First-principles data

| Crystal | Space group | Case | Method | Remark | Result |
|---|---|---|---|---|---|
| O on N's site with added H near the interface of Al2O3 on GaN(0001) | - | 0.9 Å into the GaN from interface 1, the Ga face, (0001), of GaN against Al2O3 | r²SCAN | one site in one model; not checked against measurements | binding energy of H relative to a free H atom (positive if bound), charge state 0 before and after binding 2.41 eV; H BE w.r.t. isolated atom (Fermi level at GaN VB maximum, positive = bound) 3.35 eV; energy cost of removing the bound H as a free atom with EF at mid-gap of GaN 2.17 eV; binding energy relative to an isolated H atom with the Fermi level at the conduction band minimum of GaN (positive = bound) 1.70 eV |
| monoclinic HfO2 | P21/c | La on Hf's site next to interstitial Cu, charge -1, spin 1/2, about C1 symmetry, nucleus: La with 7 O at 2.24 to 2.46 Å, part of the defect, 3.05 Å from the atom with the most spin | DD-PBE0 on HSE06 geometries | hardly checked against measurements for such a metal; this charge is never the stable one; the isotropic part lacks core polarization | isotropic hyperfine constant a_iso of ¹³⁹La -5.07 MHz; anisotropic ¹³⁹La hyperfine coupling constant b (A∥ = a + 2b) 0.27 MHz |
| Si–Ge bond cleavage in Si(GeH₃)(OH)₂-GeH₃ (a cluster model of SiGe) by OH⁻ in aqueous solution | - | 1 further explicit water, etchant at 1 mol/L, associative path | r²SCAN-D4/SMD//B3LYP-D4 | this method missed its lab check; the change with temperature is unreliable; with so few waters the barrier may be far off; ωB97M-V's barriers for Ge and SiGe are far above those from measured etch rates | log₁₀(k_TST/s⁻¹) per bond (80 °C, [etchant] = 1 M) 4.6 |
| NiSi | Pnma | Ir migration by the vacancy mechanism, on Ni's site, paired with a vacancy of Ni, axes b < a < c, rich limits set by the pure elements or spontaneous vacancies, ignoring other compounds | RPBE on r²SCAN geometries | the same calculation in r2SCAN missed its lab check; diffusion in real samples may be far faster | activation energy of diffusion with equilibrium vacancies, Ni-rich 4.51 eV; activation energy of diffusion with equilibrium vacancies, Si-rich 3.59 eV |
| low quartz SiO₂(10-10) with 7.6 vicinal silanols per square nanometre | - | etch step (*O)3Si(OH) + HF(g) + H2O(g) → (*O)3SiF + H2O(g) + H2O(g) (HF replacing OH, with H2O as the proton's relay), 1.31 nm² cell | r²SCAN+rVV10 | not checked against measurements | total adsorption energy of the two co-adsorbed reactants (negative for exothermic adsorption) -1.47 eV; energy of reaction for infinitely separated reactants and products 0.03 eV; ΔE (separated reactants → adsorbed products) -1.47 eV; ΔE_des for removal of both gas-phase products 1.50 eV |
| ordered Hf₀.₅Zr₀.₅O₂ | #7 | Au at the Hf position (AuHf), net spin 1 μB at charge -2 and 0 μB at charge -3 | DD-r²SCAN | it has rearranged away from the named sites; such values missed their lab check | relaxation energy in charge state -2, from the equilibrium geometry of charge state -3 1.79 eV; relaxation energy in charge state -3, from the equilibrium geometry of charge state -2 1.45 eV |
| Ru(0001) surface with a monolayer of hydrogen adsorbed at fcc hollow sites | - | C atom (bonded to 3 H and C; one of 2 alike) of intact adsorbed SiH3(NEt2), coverage 0.99 per nm² | r²SCAN ΔSCF on r²SCAN+rVV10 geometries | its lab check passed, but had no case like this; the hole is probably overscreened in this small cell | BE(C 1s) relative to the Fermi edge with single-line experimental calibration 284.82 eV |
| gas-phase ligand exchange MoO2(acac)2 + SiH2I2 → MoO2(acac)I + SiH2IOC(CH3)(CHC(CH3)(O)) | - | acac: acetylacetonate | PW6B95-D3(BJ)//ωB97X-D3(BJ) | not checked against measurements | ΔrH(298 K) 13.8 kJ mol⁻¹ |
| RuSi | #221 | in shear on (112) along [-1-11], other stresses relaxed | r²SCAN | past the first instability in r2SCAN | strain energy at 17.5% shear strain 157.8 meV/atom; strain energy at 21% shear strain 211.5 meV/atom; strain energy at 24.5% shear strain 264.1 meV/atom; strain energy at 28% shear strain 314.6 meV/atom |
| bare rutile GeO2(110) | - | ordered monolayer of the phosphonic acid C18H39O3P (R-PO(OH)2 → RPO3H* + H*, R = octadecyl, H* on a surface anion) | optB88-vdW on rev-vdW-DF2 geometries | not checked against measurements; sensitive to the slab's thickness; a small difference, which magnifies errors; at one density or more, not every molecule is bonded to the surface; at one density or more, protons moved, so the layer isn't quite the equation's product | differential reaction energy per molecule from 3.74 to 4.20 molecules/nm² (negative = favorable) -2.8 eV |
| oxidation of the Si–Ge linkage in the SiGe model compound Si(OH)₃–Ge(GeH₃)₃ with AcOOH in H2O | - | 3 further explicit waters, etchant at 1 mol/L, multistep oxidation | PBE0-D3(BJ)/SMD//B3LYP-D4 | this method missed its lab check | G(reactant complex) − G(separated reactants) at 25 °C 11.7 kJ mol⁻¹; free energy of TS1 (Si–O formation with H transfer) relative to the isolated reactants at 25 °C 67.0 kJ mol⁻¹; relative Gibbs energy of intermediate 1 (adduct, 25 °C, separated reactants = 0) 63.8 kJ mol⁻¹; ΔG(separated reactants → adduct Int2) at 25 °C 39.1 kJ mol⁻¹; G_rel(TS3) referenced to separated reactants, Ge-O bond making, Si-Ge and O-O bond breaking plus H transfer, 25 °C 57.4 kJ mol⁻¹; product-complex free energy at 25 °C, referenced to the free reactants -433.7 kJ mol⁻¹ |
| polar orthorhombic (Pca21) ZrO2 with S on 1.56% of the anion sites | - | stress-free, Zr32O63S cell, single domain, axis 1 the long one and 3 along the polarization as counted from fluorite | r²SCAN+rVV10 | not checked against measurements | piezoelectric stress constant e33 -1.71 C/m²; piezoelectric stress constant e31 -1.64 C/m²; piezoelectric stress constant e32 -1.92 C/m²; piezoelectric stress constant e15 -0.26 C/m²; piezoelectric stress constant e24 0.74 C/m² |